Relaxed structures from a DFT study of these cases:
- H2 adsorbed on amorphous Si3N4 with 4.3 NH2 and 4.3 NH per nm², carrying the product of CoCp(CO)2 → Co(C5H5)(CO)* + CO
- the reaction Co(C5H5)(CO)* + H2 → CoH(C5H5)(CO)* + H* (with that H on an atom that held the fragment) on amorphous Si3N4 with 4.3 NH2 and 4.3 NH per nm², carrying the product of CoCp(CO)2 → Co(C5H5)(CO)* + CO
- the reaction Co(C5H5)(CO)* + H2 → Co(C5H5)(CO)(H2) (which leaves the surface, with the co-reactant's H-H bond parted) on amorphous Si3N4 with 4.3 NH2 and 4.3 NH per nm², carrying the product of CoCp(CO)2 → Co(C5H5)(CO)* + CO
- the reaction Co(C5H5)(CO)* + H2 → CoH(CO)* + CpH on amorphous Si3N4 with 4.3 NH2 and 4.3 NH per nm², carrying the product of CoCp(CO)2 → Co(C5H5)(CO)* + CO

They can include metastable forms and reference structures, such as a clean host or a free molecule. Learned potentials proposed many of the starting structures, and made any amorphous part.

A slab (C6CoH33N46OSi31), relaxed in r2SCAN+rVV10 with the first 39 atoms held:
118
Lattice="10.7284 0 0 0.5929 10.8538 0 0 0 27.5" pbc="T T F"
H 2.188 4.547 6
H 5.754 2.33 6.18
H 10.494 4.26 6.169
H 3.997 7.335 6.398
H 6.981 8.052 6.418
H 3.483 2.948 6.589
H 6.258 10.457 6.727
H 5.228 4.858 6.786
Si 1.007 4.578 6.898
H 1.956 8.568 7.009
H 10.335 1.802 7.178
N 3.734 6.919 7.282
Si 5.192 1.868 7.478
N 3.711 2.662 7.536
N 8.811 6.255 7.483
H 2.967 10.382 7.474
N 5.474 0.144 7.553
H 8.732 0.884 7.606
H 11.187 8.916 7.608
N 0.959 6.191 7.706
Si 7.428 7.49 7.714
N 8.138 0.096 7.828
Si 4.791 5.75 7.882
Si 2.231 7.385 7.867
N 10.335 8.554 8.019
N 1.193 3.546 8.276
Si 10.277 6.88 8.401
N 3.258 10.443 8.433
Si 10.619 2.415 8.501
N 6.178 6.616 8.522
Si 6.696 0.455 8.708
N 6.376 2.136 8.84
Si 2.89 3.427 8.774
Si 9.291 9.658 8.783
Si 8.696 4.95 8.914
N 7.897 8.588 8.904
N 9.094 3.269 8.985
N 3.942 4.813 9.137
N 2.371 7.853 9.543
Si 2.251 0.794 9.615
N 0.532 1.141 9.567
Si 3.478 9.262 9.636
N 9.789 5.975 9.785
Si 7.495 3.03 9.85
N 7.281 4.751 9.907
N 3.073 2.257 9.992
N 4.979 8.642 9.986
Si 6.626 8.935 10.009
Si 6.408 6.203 10.219
N 7.104 10.535 10.336
N 9.655 10.514 10.311
Si 3.929 5.07 10.827
N 3.385 10.555 10.815
Si 10.521 0.284 10.916
Si 2.012 7.055 11.101
N 4.998 6.273 11.224
N 6.933 7.647 11.159
N 2.314 5.328 11.304
Si 10.038 5.753 11.44
N 7.782 2.456 11.469
Si 8.429 10.305 11.493
Si 3.644 2.443 11.618
N 4.654 3.767 11.593
Si 4.799 7.947 11.626
N 0.415 7.042 11.727
N 0.937 9.696 11.666
N 10.5 4.118 11.8
N 3.084 8.007 12.127
N 4.71 1.245 12.226
N 10.479 1.361 12.29
Si 9.429 2.767 12.288
N 8.972 8.825 12.325
Si 4.322 10.703 12.285
Si 1.418 4.239 12.382
Si 10.633 8.537 12.386
Si 6.423 1.737 12.532
H 5.101 3.987 12.481
N 8.768 6.062 12.548
N 2.215 2.709 12.571
Si 7.89 7.507 12.584
N 5.218 9.286 12.692
Si 2.159 9.342 12.821
N 7.237 0.264 12.855
H 6.177 9.585 12.852
H 8.424 5.274 13.087
Si 1.285 1.416 13.298
N 2.897 10.811 13.331
H 7.604 0.051 13.775
N 6.206 2.817 13.831
N 9.028 3.205 13.921
N 0.927 8.564 13.878
N 1.253 4.828 14.011
N 6.973 7.428 14.019
H 1.202 7.61 14.099
H 6.997 3.334 14.191
H 0.643 5.62 14.167
H 9.809 3.696 14.343
H 6.254 8.094 14.256
H 8.805 2.419 14.526
H 5.504 2.606 14.522
H 2.093 4.924 14.566
H 7.464 7.116 14.845
N 1.023 1.817 14.924
H 0.822 2.773 15.175
O 8.512 0.061 15.493
H 0.588 1.127 15.522
C 10.041 10.207 15.523
H 3.241 7.986 15.61
Co 0.698 9.275 15.713
C 2.534 8.429 16.3
H 3.2 10.559 16.333
C 2.518 9.796 16.672
H 1.262 6.671 16.898
C 1.466 7.729 16.953
C 1.376 9.972 17.497
C 0.734 8.693 17.678
H 0.457 0.046 17.944
H 10.579 8.515 18.27

A slab (C6CoH35N46OSi31), relaxed in r2SCAN+rVV10 with the first 39 atoms held:
120
Lattice="10.7284 0 0 0.5929 10.8538 0 0 0 27.5" pbc="T T F"
H 2.188 4.547 6
H 5.754 2.33 6.18
H 10.494 4.26 6.169
H 3.997 7.335 6.398
H 6.981 8.052 6.418
H 3.483 2.948 6.589
H 6.258 10.457 6.727
H 5.228 4.858 6.786
Si 1.007 4.578 6.898
H 1.956 8.568 7.009
H 10.335 1.802 7.178
N 3.734 6.919 7.282
Si 5.192 1.868 7.478
N 3.711 2.662 7.536
N 8.811 6.255 7.483
H 2.967 10.382 7.474
N 5.474 0.144 7.553
H 8.732 0.884 7.606
H 11.187 8.916 7.608
N 0.959 6.191 7.706
Si 7.428 7.49 7.714
N 8.138 0.096 7.828
Si 4.791 5.75 7.882
Si 2.231 7.385 7.867
N 10.335 8.554 8.019
N 1.193 3.546 8.276
Si 10.277 6.88 8.401
N 3.258 10.443 8.433
Si 10.619 2.415 8.501
N 6.178 6.616 8.522
Si 6.696 0.455 8.708
N 6.376 2.136 8.84
Si 2.89 3.427 8.774
Si 9.291 9.658 8.783
Si 8.696 4.95 8.914
N 7.897 8.588 8.904
N 9.094 3.269 8.985
N 3.942 4.813 9.137
N 2.371 7.853 9.543
Si 2.25 0.794 9.615
N 0.531 1.141 9.568
Si 3.477 9.262 9.636
N 9.79 5.974 9.785
Si 7.495 3.03 9.851
N 7.281 4.751 9.906
N 3.073 2.257 9.991
N 4.978 8.642 9.986
Si 6.626 8.936 10.009
Si 6.409 6.204 10.219
N 7.105 10.535 10.336
N 9.655 10.512 10.312
Si 3.93 5.071 10.827
N 3.383 10.555 10.815
Si 10.521 0.283 10.917
Si 2.012 7.056 11.101
N 4.998 6.274 11.224
N 6.932 7.649 11.159
N 2.314 5.329 11.303
Si 10.037 5.753 11.44
N 7.782 2.457 11.469
Si 8.429 10.303 11.494
Si 3.645 2.443 11.616
N 4.655 3.767 11.592
Si 4.8 7.948 11.626
N 0.414 7.042 11.728
N 0.936 9.696 11.67
N 10.501 4.119 11.803
N 3.085 8.008 12.127
N 4.71 1.245 12.226
N 10.478 1.361 12.291
Si 9.428 2.768 12.289
N 8.972 8.823 12.328
Si 4.321 10.703 12.286
Si 1.42 4.241 12.382
Si 10.633 8.536 12.39
Si 6.423 1.736 12.532
H 5.101 3.987 12.48
N 8.762 6.058 12.54
N 2.216 2.709 12.569
Si 7.888 7.505 12.584
N 5.216 9.287 12.693
Si 2.159 9.342 12.823
N 7.238 0.264 12.857
H 6.176 9.586 12.854
H 8.434 5.276 13.096
Si 1.284 1.419 13.298
N 2.896 10.813 13.332
H 7.606 0.051 13.776
N 6.205 2.816 13.831
N 9.024 3.209 13.921
N 0.929 8.561 13.881
N 1.261 4.835 14.009
N 6.968 7.425 14.017
H 1.204 7.608 14.103
H 6.989 3.343 14.189
H 0.631 5.609 14.172
H 6.248 8.09 14.249
H 9.816 3.68 14.348
H 8.787 2.424 14.522
H 5.499 2.608 14.52
H 2.106 4.955 14.553
H 7.458 7.115 14.844
N 1.018 1.846 14.916
H 0.867 2.815 15.148
O 8.521 0.042 15.498
H 0.55 1.187 15.524
H 3.391 8.257 15.535
C 10.064 10.207 15.532
Co 0.737 9.298 15.711
H 9.463 6.137 15.754
H 9.753 6.827 15.807
C 2.652 8.599 16.249
H 3.116 10.772 16.39
H 1.533 6.706 16.747
C 2.511 9.931 16.691
C 1.65 7.773 16.868
C 1.359 9.959 17.527
C 0.844 8.618 17.654
H 0.952 10.829 18.02
H 10.718 8.325 18.244

A slab (C6CoH33N46OSi31), relaxed in r2SCAN+rVV10 with the first 39 atoms held:
118
Lattice="10.7284 0 0 0.5929 10.8538 0 0 0 27.5" pbc="T T F"
H 2.188 4.547 6
H 5.754 2.33 6.18
H 10.494 4.26 6.169
H 3.997 7.335 6.398
H 6.981 8.052 6.418
H 3.483 2.948 6.589
H 6.258 10.457 6.727
H 5.228 4.858 6.786
Si 1.007 4.578 6.898
H 1.956 8.568 7.009
H 10.335 1.802 7.178
N 3.734 6.919 7.282
Si 5.192 1.868 7.478
N 3.711 2.662 7.536
N 8.811 6.255 7.483
H 2.967 10.382 7.474
N 5.474 0.144 7.553
H 8.732 0.884 7.606
H 11.187 8.916 7.608
N 0.959 6.191 7.706
Si 7.428 7.49 7.714
N 8.138 0.096 7.828
Si 4.791 5.75 7.882
Si 2.231 7.385 7.867
N 10.335 8.554 8.019
N 1.193 3.546 8.276
Si 10.277 6.88 8.401
N 3.258 10.443 8.433
Si 10.619 2.415 8.501
N 6.178 6.616 8.522
Si 6.696 0.455 8.708
N 6.376 2.136 8.84
Si 2.89 3.427 8.774
Si 9.291 9.658 8.783
Si 8.696 4.95 8.914
N 7.897 8.588 8.904
N 9.094 3.269 8.985
N 3.942 4.813 9.137
N 2.371 7.853 9.543
Si 2.251 0.794 9.615
N 0.532 1.141 9.567
Si 3.478 9.262 9.636
N 9.789 5.975 9.785
Si 7.495 3.029 9.851
N 7.281 4.751 9.907
N 3.073 2.257 9.992
N 4.979 8.641 9.986
Si 6.626 8.935 10.009
Si 6.408 6.203 10.219
N 7.104 10.535 10.335
N 9.655 10.514 10.311
Si 3.929 5.07 10.828
N 3.385 10.555 10.815
Si 10.521 0.284 10.916
Si 2.012 7.055 11.101
N 4.998 6.273 11.224
N 6.933 7.647 11.159
N 2.314 5.328 11.304
Si 10.038 5.753 11.44
N 7.782 2.456 11.469
Si 8.428 10.304 11.493
Si 3.644 2.443 11.617
N 4.655 3.767 11.593
Si 4.799 7.947 11.626
N 0.415 7.042 11.727
N 0.938 9.696 11.666
N 10.5 4.118 11.8
N 3.084 8.007 12.127
N 4.709 1.245 12.227
N 10.479 1.361 12.291
Si 9.429 2.767 12.289
N 8.973 8.824 12.324
Si 4.321 10.702 12.286
Si 1.419 4.239 12.382
Si 10.633 8.537 12.386
Si 6.423 1.736 12.532
H 5.101 3.987 12.481
N 8.768 6.062 12.547
N 2.215 2.709 12.57
Si 7.89 7.507 12.584
N 5.218 9.286 12.692
Si 2.159 9.342 12.822
N 7.235 0.262 12.855
H 6.177 9.586 12.851
H 8.425 5.275 13.088
Si 1.285 1.417 13.299
N 2.896 10.811 13.332
H 7.605 0.052 13.774
N 6.207 2.817 13.831
N 9.027 3.206 13.921
N 0.926 8.564 13.878
N 1.254 4.831 14.009
N 6.974 7.429 14.02
H 1.202 7.611 14.1
H 6.997 3.335 14.19
H 0.644 5.623 14.163
H 9.809 3.697 14.343
H 6.252 8.093 14.253
H 8.805 2.42 14.527
H 5.505 2.606 14.523
H 2.097 4.931 14.562
H 7.465 7.122 14.847
N 1.025 1.825 14.923
H 0.832 2.784 15.169
O 8.532 0.097 15.482
H 0.584 1.141 15.525
C 10.051 10.229 15.515
H 3.275 8.068 15.605
Co 0.694 9.279 15.712
C 2.546 8.469 16.298
H 3.148 10.612 16.41
C 2.483 9.819 16.712
H 1.309 6.658 16.816
C 1.486 7.718 16.913
C 1.322 9.936 17.525
C 0.719 8.632 17.662
H 0.96 10.838 17.995
H 10.563 8.408 18.237

A slab (C6CoH35N46OSi31), relaxed in r2SCAN+rVV10 with the first 39 atoms held:
120
Lattice="10.7284 0 0 0.5929 10.8538 0 0 0 27.5" pbc="T T F"
H 2.188 4.547 6
H 5.754 2.33 6.18
H 10.494 4.26 6.169
H 3.997 7.335 6.398
H 6.981 8.052 6.418
H 3.483 2.948 6.589
H 6.258 10.457 6.727
H 5.228 4.858 6.786
Si 1.007 4.578 6.898
H 1.956 8.568 7.009
H 10.335 1.802 7.178
N 3.734 6.919 7.282
Si 5.192 1.868 7.478
N 3.711 2.662 7.536
N 8.811 6.255 7.483
H 2.967 10.382 7.474
N 5.474 0.144 7.553
H 8.732 0.884 7.606
H 11.187 8.916 7.608
N 0.959 6.191 7.706
Si 7.428 7.49 7.714
N 8.138 0.096 7.828
Si 4.791 5.75 7.882
Si 2.231 7.385 7.867
N 10.335 8.554 8.019
N 1.193 3.546 8.276
Si 10.277 6.88 8.401
N 3.258 10.443 8.433
Si 10.619 2.415 8.501
N 6.178 6.616 8.522
Si 6.696 0.455 8.708
N 6.376 2.136 8.84
Si 2.89 3.427 8.774
Si 9.291 9.658 8.783
Si 8.696 4.95 8.914
N 7.897 8.588 8.904
N 9.094 3.269 8.985
N 3.942 4.813 9.137
N 2.371 7.853 9.543
Si 2.251 0.793 9.616
N 0.532 1.137 9.56
Si 3.482 9.257 9.632
Si 7.493 3.032 9.849
N 9.788 5.978 9.785
N 7.279 4.751 9.901
N 3.062 2.261 10.003
N 4.983 8.642 9.98
Si 6.63 8.935 10.014
Si 6.409 6.203 10.22
N 7.103 10.537 10.338
N 9.65 10.515 10.308
Si 3.926 5.068 10.827
N 3.384 10.548 10.818
Si 10.511 0.292 10.901
Si 2.024 7.042 11.096
N 4.996 6.272 11.219
N 6.924 7.649 11.171
N 2.309 5.321 11.287
Si 10.042 5.749 11.439
N 7.78 2.466 11.467
Si 8.425 10.31 11.498
Si 3.637 2.447 11.632
N 4.645 3.771 11.602
Si 4.812 7.945 11.621
N 0.429 7.038 11.725
N 0.94 9.706 11.657
N 10.515 4.118 11.792
N 3.088 8.009 12.114
N 4.72 1.253 12.223
N 10.46 1.37 12.27
Si 9.42 2.793 12.28
Si 10.633 8.531 12.337
N 8.982 8.823 12.305
Si 4.345 10.71 12.277
Si 1.431 4.258 12.41
Si 6.432 1.745 12.536
H 5.089 3.994 12.491
N 8.768 6.063 12.532
N 2.215 2.705 12.611
Si 7.892 7.508 12.599
N 5.219 9.288 12.682
Si 2.198 9.366 12.769
N 7.241 0.268 12.864
H 6.172 9.56 12.908
H 8.497 5.305 13.153
Si 1.239 1.406 13.264
N 2.911 10.83 13.325
H 7.664 0.107 13.774
N 6.207 2.832 13.825
N 9.02 3.234 13.905
N 0.953 8.59 13.866
N 1.376 4.981 13.979
N 7.004 7.458 14.046
H 6.955 3.421 14.158
H 0.542 5.497 14.229
H 1.211 7.666 14.214
H 6.189 8.028 14.208
H 9.851 3.568 14.385
H 8.646 2.484 14.479
H 5.512 2.627 14.526
H 1.639 4.377 14.746
H 0.512 9.067 14.723
N 0.737 1.745 14.861
H 7.58 7.441 14.884
H 10.557 1.388 15.136
H 9.375 8.253 15.401
O 8.646 0.466 15.456
H 1.41 1.508 15.578
C 9.611 10.296 15.937
H 0.749 6.335 16.421
Co 10.102 8.841 16.544
C 0.431 7.134 17.074
H 2.177 8.526 17.06
C 1.185 8.283 17.412
H 9.125 6.45 17.742
C 9.913 7.185 17.793
C 11.129 9.057 18.321
C 9.907 8.361 18.573
H 0.687 10.004 18.752
H 9.109 8.695 19.216

A slab (C6CoH35N46OSi31), relaxed in r2SCAN+rVV10 with the first 39 atoms held:
120
Lattice="10.7284 0 0 0.5929 10.8538 0 0 0 27.5" pbc="T T F"
H 2.188 4.547 6
H 5.754 2.33 6.18
H 10.494 4.26 6.169
H 3.997 7.335 6.398
H 6.981 8.052 6.418
H 3.483 2.948 6.589
H 6.258 10.457 6.727
H 5.228 4.858 6.786
Si 1.007 4.578 6.898
H 1.956 8.568 7.009
H 10.335 1.802 7.178
N 3.734 6.919 7.282
Si 5.192 1.868 7.478
N 3.711 2.662 7.536
N 8.811 6.255 7.483
H 2.967 10.382 7.474
N 5.474 0.144 7.553
H 8.732 0.884 7.606
H 11.187 8.916 7.608
N 0.959 6.191 7.706
Si 7.428 7.49 7.714
N 8.138 0.096 7.828
Si 4.791 5.75 7.882
Si 2.231 7.385 7.867
N 10.335 8.554 8.019
N 1.193 3.546 8.276
Si 10.277 6.88 8.401
N 3.258 10.443 8.433
Si 10.619 2.415 8.501
N 6.178 6.616 8.522
Si 6.696 0.455 8.708
N 6.376 2.136 8.84
Si 2.89 3.427 8.774
Si 9.291 9.658 8.783
Si 8.696 4.95 8.914
N 7.897 8.588 8.904
N 9.094 3.269 8.985
N 3.942 4.813 9.137
N 2.371 7.853 9.543
Si 2.25 0.794 9.615
N 0.531 1.141 9.568
Si 3.477 9.262 9.636
N 9.79 5.974 9.785
Si 7.495 3.03 9.851
N 7.281 4.751 9.906
N 3.073 2.257 9.991
N 4.978 8.642 9.986
Si 6.626 8.936 10.009
Si 6.409 6.204 10.219
N 7.105 10.535 10.336
N 9.655 10.512 10.312
Si 3.93 5.071 10.827
N 3.383 10.555 10.815
Si 10.521 0.283 10.917
Si 2.012 7.055 11.101
N 4.998 6.274 11.224
N 6.932 7.649 11.159
N 2.314 5.329 11.303
Si 10.037 5.753 11.44
N 7.782 2.457 11.469
Si 8.429 10.303 11.494
Si 3.645 2.443 11.616
N 4.655 3.767 11.592
Si 4.799 7.948 11.626
N 0.414 7.042 11.727
N 0.936 9.696 11.67
N 10.501 4.118 11.803
N 3.084 8.008 12.127
N 4.71 1.245 12.226
N 10.478 1.361 12.291
Si 9.428 2.768 12.289
N 8.972 8.823 12.328
Si 4.32 10.703 12.286
Si 1.42 4.241 12.382
Si 10.633 8.535 12.389
Si 6.423 1.736 12.532
H 5.101 3.987 12.48
N 8.762 6.059 12.54
N 2.216 2.709 12.569
Si 7.888 7.505 12.584
N 5.216 9.287 12.693
Si 2.159 9.342 12.823
N 7.238 0.264 12.856
H 6.176 9.586 12.854
H 8.434 5.276 13.096
Si 1.284 1.419 13.298
N 2.895 10.813 13.332
H 7.605 0.05 13.776
N 6.205 2.816 13.831
N 9.024 3.209 13.921
N 0.929 8.561 13.881
N 1.261 4.835 14.008
N 6.969 7.426 14.017
H 1.204 7.608 14.103
H 6.989 3.343 14.189
H 0.632 5.61 14.171
H 6.248 8.09 14.249
H 9.815 3.682 14.347
H 8.788 2.425 14.523
H 5.499 2.608 14.52
H 2.106 4.954 14.552
H 7.459 7.118 14.845
N 1.018 1.846 14.916
H 0.867 2.815 15.148
O 8.523 0.048 15.494
H 0.55 1.187 15.524
H 3.397 8.273 15.539
C 10.065 10.211 15.53
Co 0.735 9.297 15.711
H 9.463 6.135 15.76
H 9.751 6.826 15.808
C 2.652 8.605 16.252
H 3.101 10.779 16.414
H 1.541 6.702 16.727
C 2.5 9.932 16.704
C 1.651 7.768 16.859
C 1.343 9.946 17.535
C 0.838 8.6 17.65
H 0.928 10.81 18.033
H 10.711 8.296 18.234

A slab (C6CoH35N46OSi31), relaxed in r2SCAN+rVV10 with the first 39 atoms held:
120
Lattice="10.7284 0 0 0.5929 10.8538 0 0 0 27.5" pbc="T T F"
H 2.188 4.547 6
H 5.754 2.33 6.18
H 10.494 4.26 6.169
H 3.997 7.335 6.398
H 6.981 8.052 6.418
H 3.483 2.948 6.589
H 6.258 10.457 6.727
H 5.228 4.858 6.786
Si 1.007 4.578 6.898
H 1.956 8.568 7.009
H 10.335 1.802 7.178
N 3.734 6.919 7.282
Si 5.192 1.868 7.478
N 3.711 2.662 7.536
N 8.811 6.255 7.483
H 2.967 10.382 7.474
N 5.474 0.144 7.553
H 8.732 0.884 7.606
H 11.187 8.916 7.608
N 0.959 6.191 7.706
Si 7.428 7.49 7.714
N 8.138 0.096 7.828
Si 4.791 5.75 7.882
Si 2.231 7.385 7.867
N 10.335 8.554 8.019
N 1.193 3.546 8.276
Si 10.277 6.88 8.401
N 3.258 10.443 8.433
Si 10.619 2.415 8.501
N 6.178 6.616 8.522
Si 6.696 0.455 8.708
N 6.376 2.136 8.84
Si 2.89 3.427 8.774
Si 9.291 9.658 8.783
Si 8.696 4.95 8.914
N 7.897 8.588 8.904
N 9.094 3.269 8.985
N 3.942 4.813 9.137
N 2.371 7.853 9.543
Si 2.25 0.794 9.614
N 0.53 1.138 9.562
Si 3.478 9.261 9.636
Si 7.493 3.032 9.848
N 9.792 5.967 9.785
N 7.279 4.752 9.902
N 3.064 2.261 9.998
N 4.98 8.643 9.987
Si 6.628 8.935 10.011
Si 6.41 6.205 10.22
N 7.105 10.537 10.337
N 9.654 10.512 10.311
Si 3.928 5.073 10.826
N 3.385 10.556 10.813
Si 10.519 0.284 10.91
Si 2.013 7.056 11.101
N 4.999 6.274 11.224
N 6.936 7.648 11.16
N 2.316 5.33 11.304
Si 10.044 5.755 11.444
N 7.774 2.465 11.469
Si 8.429 10.308 11.497
Si 3.64 2.446 11.623
N 4.653 3.769 11.59
Si 4.8 7.948 11.627
N 0.411 7.056 11.705
N 0.938 9.705 11.673
N 10.509 4.124 11.832
N 3.086 8.011 12.125
N 4.71 1.247 12.228
N 10.472 1.367 12.277
Si 9.417 2.779 12.295
N 8.97 8.829 12.331
Si 4.322 10.705 12.281
Si 1.427 4.263 12.414
Si 10.633 8.539 12.383
Si 6.422 1.744 12.53
H 5.099 3.995 12.476
N 8.764 6.059 12.538
N 2.225 2.719 12.601
Si 7.891 7.504 12.586
N 5.217 9.289 12.694
Si 2.16 9.344 12.824
N 7.251 0.281 12.858
H 6.176 9.585 12.854
H 8.5 5.289 13.146
Si 1.257 1.423 13.267
N 2.896 10.825 13.327
H 7.561 0.015 13.785
N 6.189 2.82 13.832
N 8.998 3.2 13.925
N 0.931 8.55 13.875
N 1.306 4.932 13.994
N 6.974 7.425 14.022
H 1.196 7.587 14.074
H 6.921 3.423 14.175
H 0.506 5.474 14.281
H 6.267 8.104 14.259
H 8.559 2.435 14.431
H 9.873 3.355 14.427
H 5.457 2.637 14.498
H 2.123 5.141 14.547
N 0.775 1.861 14.85
H 7.476 7.127 14.847
H 0.408 1.078 15.388
H 1.469 2.36 15.388
H 3.305 8.108 15.568
C 9.905 9.963 15.564
O 8.858 10.489 15.554
Co 0.688 9.238 15.716
H 9.406 5.998 15.782
H 9.711 6.681 15.835
H 3.139 10.679 16.249
C 2.59 8.521 16.269
C 2.501 9.893 16.617
H 1.44 6.704 16.93
C 1.585 7.773 16.961
C 1.372 10.021 17.466
C 0.812 8.709 17.685
H 0.406 0.082 17.903
H 10.683 8.49 18.303

A slab (C6CoH33N46OSi31), relaxed in r2SCAN+rVV10 with the first 39 atoms held:
118
Lattice="10.7284 0 0 0.5929 10.8538 0 0 0 27.5" pbc="T T F"
H 2.188 4.547 6
H 5.754 2.33 6.18
H 10.494 4.26 6.169
H 3.997 7.335 6.398
H 6.981 8.052 6.418
H 3.483 2.948 6.589
H 6.258 10.457 6.727
H 5.228 4.858 6.786
Si 1.007 4.578 6.898
H 1.956 8.568 7.009
H 10.335 1.802 7.178
N 3.734 6.919 7.282
Si 5.192 1.868 7.478
N 3.711 2.662 7.536
N 8.811 6.255 7.483
H 2.967 10.382 7.474
N 5.474 0.144 7.553
H 8.732 0.884 7.606
H 11.187 8.916 7.608
N 0.959 6.191 7.706
Si 7.428 7.49 7.714
N 8.138 0.096 7.828
Si 4.791 5.75 7.882
Si 2.231 7.385 7.867
N 10.335 8.554 8.019
N 1.193 3.546 8.276
Si 10.277 6.88 8.401
N 3.258 10.443 8.433
Si 10.619 2.415 8.501
N 6.178 6.616 8.522
Si 6.696 0.455 8.708
N 6.376 2.136 8.84
Si 2.89 3.427 8.774
Si 9.291 9.658 8.783
Si 8.696 4.95 8.914
N 7.897 8.588 8.904
N 9.094 3.269 8.985
N 3.942 4.813 9.137
N 2.371 7.853 9.543
Si 2.256 0.792 9.618
N 0.534 1.136 9.564
Si 3.489 9.26 9.628
Si 7.494 3.033 9.839
N 9.804 5.946 9.784
N 7.272 4.743 9.884
N 3.074 2.257 9.993
N 4.983 8.63 10.004
Si 6.643 8.92 10.042
Si 6.432 6.204 10.219
N 7.102 10.534 10.343
N 9.647 10.511 10.322
Si 3.929 5.093 10.823
N 3.41 10.552 10.813
Si 10.514 0.285 10.908
Si 1.965 7.061 11.088
N 7.038 7.598 11.108
N 5.018 6.282 11.247
N 2.307 5.346 11.287
N 7.78 2.478 11.461
Si 10.027 5.75 11.452
Si 8.417 10.341 11.518
Si 3.649 2.45 11.616
N 4.639 3.786 11.59
Si 4.717 7.942 11.618
N 11.095 7.081 11.687
N 0.941 9.715 11.676
N 10.519 4.13 11.883
N 3.036 7.983 12.132
N 4.727 1.268 12.238
N 10.478 1.372 12.273
Si 9.416 2.778 12.301
Si 4.365 10.707 12.27
Si 1.455 4.277 12.404
Si 10.618 8.563 12.393
N 8.954 8.873 12.389
Si 6.439 1.778 12.539
H 5.107 3.994 12.47
N 8.703 6.021 12.502
N 2.223 2.708 12.574
Si 7.912 7.516 12.57
N 5.247 9.279 12.599
Si 2.157 9.348 12.832
N 7.358 0.389 12.886
Si 1.266 1.418 13.233
H 8.667 5.387 13.293
N 2.921 10.824 13.326
H 5.733 9.114 13.473
N 6.172 2.893 13.815
H 7.972 10.763 13.776
N 8.984 3.142 13.945
N 1.481 5.128 13.921
N 0.916 8.563 13.88
H 1.135 7.586 14.09
N 7.057 7.631 14.061
H 6.946 3.417 14.198
H 2.403 5.468 14.173
H 8.55 2.343 14.402
H 5.448 2.683 14.484
H 9.846 3.289 14.466
H 6.653 6.793 14.453
H 1.106 4.615 14.71
N 0.805 1.915 14.824
H 7.502 8.18 14.787
H 0.227 1.21 15.283
H 1.615 2.062 15.416
C 9.711 9.733 15.552
O 8.573 10.025 15.56
H 3.177 8.066 15.679
Co 0.584 9.249 15.71
H 3.063 10.681 16.173
C 2.462 8.54 16.34
C 2.398 9.941 16.586
H 1.268 6.802 17.101
C 1.441 7.866 17.069
C 1.269 10.154 17.411
C 0.676 8.871 17.708
H 0.32 0.249 17.782
H 10.531 8.715 18.321

A slab (CCoH29N46OSi31, net moment 2 μB), relaxed in r2SCAN+rVV10 with the first 39 atoms held:
109
Lattice="10.7284 0 0 0.5929 10.8538 0 0 0 27.5" pbc="T T F"
H 2.188 4.547 6
H 5.754 2.33 6.18
H 10.494 4.26 6.169
H 3.997 7.335 6.398
H 6.981 8.052 6.418
H 3.483 2.948 6.589
H 6.258 10.457 6.727
H 5.228 4.858 6.786
Si 1.007 4.578 6.898
H 1.956 8.568 7.009
H 10.335 1.802 7.178
N 3.734 6.919 7.282
Si 5.192 1.868 7.478
N 3.711 2.662 7.536
N 8.811 6.255 7.483
H 2.967 10.382 7.474
N 5.474 0.144 7.553
H 8.732 0.884 7.606
H 11.187 8.916 7.608
N 0.959 6.191 7.706
Si 7.428 7.49 7.714
N 8.138 0.096 7.828
Si 4.791 5.75 7.882
Si 2.231 7.385 7.867
N 10.335 8.554 8.019
N 1.193 3.546 8.276
Si 10.277 6.88 8.401
N 3.258 10.443 8.433
Si 10.619 2.415 8.501
N 6.178 6.616 8.522
Si 6.696 0.455 8.708
N 6.376 2.136 8.84
Si 2.89 3.427 8.774
Si 9.291 9.658 8.783
Si 8.696 4.95 8.914
N 7.897 8.588 8.904
N 9.094 3.269 8.985
N 3.942 4.813 9.137
N 2.371 7.853 9.543
Si 2.259 0.792 9.619
N 0.537 1.141 9.564
Si 3.49 9.26 9.627
Si 7.495 3.03 9.842
N 9.802 5.947 9.783
N 7.273 4.742 9.891
N 3.079 2.255 9.99
N 4.981 8.625 10.006
Si 6.642 8.917 10.044
Si 6.434 6.206 10.222
N 7.098 10.533 10.341
N 9.642 10.52 10.321
Si 3.934 5.092 10.824
N 3.416 10.551 10.814
Si 10.514 0.292 10.902
Si 1.971 7.055 11.083
N 7.05 7.599 11.108
N 2.311 5.344 11.284
N 5.018 6.287 11.251
Si 10.026 5.739 11.449
N 7.782 2.461 11.463
Si 8.413 10.357 11.514
Si 3.65 2.447 11.615
N 4.641 3.784 11.591
Si 4.702 7.945 11.623
N 0.954 9.707 11.627
N 11.1 7.068 11.673
N 10.524 4.12 11.864
N 3.021 7.983 12.145
N 4.727 1.266 12.244
N 10.471 1.364 12.279
Si 9.419 2.779 12.305
Si 10.629 8.555 12.334
Si 4.367 10.705 12.277
Si 1.459 4.271 12.402
N 8.966 8.888 12.397
Si 6.434 1.786 12.547
H 5.101 3.988 12.477
N 8.717 6.031 12.507
N 2.22 2.699 12.563
Si 7.914 7.52 12.575
N 5.242 9.274 12.603
Si 2.145 9.364 12.819
N 7.351 0.391 12.898
Si 1.264 1.42 13.236
H 8.663 5.394 13.295
N 2.915 10.826 13.325
H 5.772 9.106 13.456
H 7.821 10.68 13.728
N 6.17 2.912 13.81
N 8.988 3.192 13.931
N 1.486 5.106 13.919
N 0.862 8.673 13.864
H 2.35 5.603 14.1
N 7.061 7.689 14.06
H 6.955 3.43 14.181
H 1.057 7.771 14.297
H 9.816 3.479 14.443
H 6.497 6.909 14.371
H 8.583 2.432 14.468
H 5.481 2.68 14.509
H 1.256 4.543 14.729
N 0.809 1.914 14.823
H 7.699 7.969 14.813
Co 10.158 9.563 14.971
H 10.773 1.379 15.226
H 1.581 1.9 15.479
C 8.769 0.06 15.716
H 9.287 8.446 15.662
O 8.136 0.884 16.239
